DFT results

DFT-r2SCAN gives Sc2TcRh (Fm-3m) a net moment of 0.00 μB per atom.

r²SCAN+rVV10 gives AuI (Cmme) a mean electron mass of 0.45 electron masses.

r²SCAN+rVV10 gives Na4P2S6 (C2/m) a volume of 22.1 Å³ per atom.

DFT-r2SCAN predicts that Rb2PdSe2 (Immm) has an electronic permittivity of 5.71.

DFT-r2SCAN gives LiCa2Si3 (Fmmm) a density of 2.23 g/cm³, an energy above competing phases of 28 meV/atom, a cohesive energy of 3.78 eV/atom and a states at Fermi level of 0.20 per eV per atom.

In experiments on GeTe (R3m), the formation enthalpy is -7.8 kcal/mol (298 K). r²SCAN+rVV10 gives alpha-GeTe (R3m) (treated as non-magnetic) an energy of formation of -0.04 eV per atom.

DFT-r2SCAN gives Rb2Si3O7 (R-3m) (remark: without LO-TO splitting) a top optical phonon of 1061 cm⁻¹.

r²SCAN, for the best-conducting or the mean polarisation predicts that Sc2Ru6C (Fm-3m) (wavelength: 633, thickness: 10) has an energy of the lowest plasmon for the best-conducting or the mean polarisation of 11.08 eV.

DFT-r2SCAN gives Sc4Zr4Pt7Cu (P4/mmm) (treated as non-magnetic) a volume of 18.0 Å³ per atom.

DFT-r2SCAN predicts that MgHgIn (P4mm) has a width of the hyperbolic range of photon energy of 0.00 eV, a chroma C* of 1, a lightness L* of 95, a redness a* of -1, a yellowness b* of -1 and a least plasma energy over polarisations of 7.26 eV.

r²SCAN+rVV10 predicts that RbMnAs (P4/nmm) has a density of 4.58 g/cm³, an energy above competing phases of -153 meV/atom and a cohesive energy of 3.11 eV/atom.

Measurements on PdBi2 (I4/mmm) find a density of 11.87 g/cm³ (β, X-ray density). DFT-r2SCAN gives beta-PdBi2 a density of 11.50 g/cm³, an energy above competing phases of 63 meV/atom, a cohesive energy of 3.04 eV/atom and a states at Fermi level of 0.43 per eV per atom.

DFT-r2SCAN gives Li10PbSi2O10 (C2/m) an electrons' least distance to the next band, among the states near their edge of 0.80 eV, a holes' least distance to the next band, among the states near their edge of 0.43 eV, a distance from the electrons' edge to the other spin's of 0.00 eV and a distance from the holes' edge to the other spin's of 0.00 eV.

HSE06, on the structure from r²SCAN+rVV10 predicts that ordered CsBr0.5Cl2.5 (P2/m) has an electronic permittivity in HSE06 of 3.29.

anisotropic Eliashberg theory in PBEsol gives Sr6GaGe (Amm2) a superconducting temperature by anisotropic Eliashberg theory of 0.2 K.

DFT-r2SCAN gives BaPtCd2 (Cmcm) a volume of 26.1 Å³ per atom.